Calculated properties

Calculations on the oxidation of the Si-Si linkage in SiH2(SiH3)-SiH3 (a molecular model of silicon) in aqueous media with H2O2 as the oxidant (with 4 extra water molecules treated explicitly, 1 mol L⁻¹ etchant, oxidation via a multistep mechanism) with DLPNO-CCSD(T)/CBS//B3LYP-D4 plus ωB97M-V/SMD solvation (remark: this method missed its lab check; in ωB97M-V/SMD it lies below a neighboring minimum, so is no barrier from that side) yield a ΔG‡(TS1) relative to separated reactants (Si–O formation + 2 H transfers, 25 °C) of 108.0 kJ/mol.
Calculations on Si–N bond cleavage in water of the SiRN model cluster Si(SiH3)(NH2)2–NHSiH3 by HF (1 M etchant, 3 more waters treated explicitly, associative channel) with ωB97M-V/SMD//B3LYP-D4 (remark: this method missed its lab check) yield a G_rel of the 1st TS (forming Si–F bond, 25 °C, zero at separated reactants) of 3.8 kJ/mol.